First-principles data

| Formula | Case | Functional | Remark | Result |
|---|---|---|---|---|
| splitting of adsorbed O2 into 2 adsorbed oxygen atoms on the iridium (211) surface carrying 1.8 CH2CHCH2 species per square nanometer | 1.09 nm² cell | harmonic transition-state theory on rev-vdW-DF2 | this method missed its lab check on clean surfaces' barriers; no saddle was found on the path | 200 °C forward rate constant, log10(k/s⁻¹) 13.0; 300 °C forward rate constant, log10(k/s⁻¹) 13.1; 400 °C forward rate constant, log10(k/s⁻¹) 13.1; log10 of the reverse rate constant in s⁻¹ at 300 °C, per site at unit coverages -8.3 |
| chlorine transfer to the surface (SiHCl3* → SiHCl2* + Cl*) on tetragonal MoSi2(112) with Si termination and an initial Si adatom density of 16.9 nm⁻² | 1.24 nm² cell | harmonic transition-state theory on rev-vdW-DF2 | this method missed its lab check on clean surfaces' barriers; the surface itself rearranges; the layer rearranges into a lower form than its reference; the layer has a lower arrangement that the search missed; counts from the reactant's rearranged layer; the top may be too high, as its layer is in a higher form than the reactant's | 200 °C forward rate constant, log10(k/s⁻¹) 6.1; 300 °C forward rate constant, log10(k/s⁻¹) 7.1; 400 °C forward rate constant, log10(k/s⁻¹) 7.9 |
| reaction AlH3(N(CH3)3)* → AlH3* + N(CH3)3* on Al-terminated Al3Ti(110) precovered with 6.4 I per nm² | 1.4 nm² cell | harmonic transition-state theory on rev-vdW-DF2 | this method missed its lab check on clean surfaces' barriers; an adsorbed state may be short-lived; the layer has a lower arrangement that the search missed; only an estimate, as no saddle converged; may be too fast, as any rise to the separated fragments isn't counted | 200 °C forward rate constant, log10(k/s⁻¹) 5.1; 300 °C forward rate constant, log10(k/s⁻¹) 6.8; 400 °C forward rate constant, log10(k/s⁻¹) 8.0 |
| SiCl4* dissociation into SiCl3* and Cl* on Si-terminated NbSi2(10-12) with 5.2 preadsorbed I atoms per nm² | 1.53 nm² cell | harmonic transition-state theory on r2SCAN+rVV10//rev-vdW-DF2 | the same calculation in rev-vdW-DF2 missed its lab check on clean surfaces' barriers; the surface itself rearranges; may be too fast, as any rise to the separated fragments isn't counted | 200 °C forward rate constant, log10(k/s⁻¹) -3.0; 300 °C forward rate constant, log10(k/s⁻¹) -0.4; 400 °C forward rate constant, log10(k/s⁻¹) 1.4; log10 of the reactive sticking probability at 300 °C, assuming no blocking by the layer -12.3 |
| BH3(ads) → BH2(ads) + H(ads) on acetylacetonate-covered Rh(211) (1.7 ligands/nm²) | 1.78 nm² cell, acac: acetylacetonate | harmonic transition-state theory on optB88-vdW//rev-vdW-DF2 | the same calculation in rev-vdW-DF2 missed its lab check on clean surfaces' barriers | 200 °C forward rate constant, log10(k/s⁻¹) 12.4; 300 °C forward rate constant, log10(k/s⁻¹) 12.6; 400 °C forward rate constant, log10(k/s⁻¹) 12.7 |
| the reaction Ru(tmm)(CO)3* + O* → Ru(CH2C(CH)CH2)(CO)3* + OH* on Ru(10-15) precovered with 8.9 O per nm² | 1.69 nm² cell, tmm: trimethylenemethane | harmonic transition-state theory on RPBE//rev-vdW-DF2 | the layer rearranges into a higher form than its reference, and a lower one may exist; an adsorbed state may be short-lived; the layer rearranges into a lower form than its reference; the layer has a lower arrangement that the search missed; the barrier may be far too high, as the path may not begin at the reactant's lowest pose; the search may have missed a lower arrangement of the layer; may be too fast, as any rise to the separated fragments isn't counted | log10(k_f/s⁻¹) at 200 °C, per site at unit coverages -1.9; log10(k_f/s⁻¹) at 300 °C, per site at unit coverages 0.8; log10(k_f/s⁻¹) at 400 °C, per site at unit coverages 2.7 |
| splitting of chemisorbed H2O into adsorbed OH and a hydrogen adatom on Al-terminated NiAl(100) | - | harmonic transition-state theory on RPBE//rev-vdW-DF2 | - | 200 °C forward rate constant, log10(k/s⁻¹) 10.6; 300 °C forward rate constant, log10(k/s⁻¹) 10.9; 400 °C forward rate constant, log10(k/s⁻¹) 11.2; log10 of the reverse rate constant in s⁻¹ at 300 °C, per site at unit coverages -1.7; log10 of the reaction probability per incident gas molecule at 300 °C -0.5 |
| reaction Ni(EtCp)2* → Ni(EtCp)* + (EtCp)* on Ni/Si-terminated NiSi(111) precovered with 2.6 H per nm² | 1.54 nm² cell | harmonic transition-state theory on rev-vdW-DF2 | this method missed its lab check on clean surfaces' barriers; DFT didn't follow the whole path; may be too fast, as any rise to the separated fragments isn't counted | 200 °C forward rate constant, log10(k/s⁻¹) -1.3; 300 °C forward rate constant, log10(k/s⁻¹) 1.2; 400 °C forward rate constant, log10(k/s⁻¹) 3.0 |